Simulation summary

With transition-state theory on HSE06-D3(BJ)//r2SCAN+rVV10, we obtain for the reaction O-GaMe2* + H2O + H2O → O-GaMe(OH)* + CH4 + H2O (co-reactant's ligand exchange; following O-H* + GaMe3 → O-GaMe2* + CH4; the grafted Ga is bonded to one O and one OH of the surface) on α-cristobalite SiO2(101) with 4.9 Q3 silanols (single Si-OH) per nm² (1.63 nm² cell) (remark: r2SCAN+rVV10 missed its lab check on barriers) a log10 of the rate constant in s⁻¹ from the adsorbed state at 100 °C of -2.6, a log10 of the rate constant in s⁻¹ from the adsorbed state at 200 °C of 0.6, a log10 of the rate constant in s⁻¹ from the adsorbed state at 300 °C of 2.7 and a log10 of the rate constant in s⁻¹ from the adsorbed state at 400 °C of 4.1.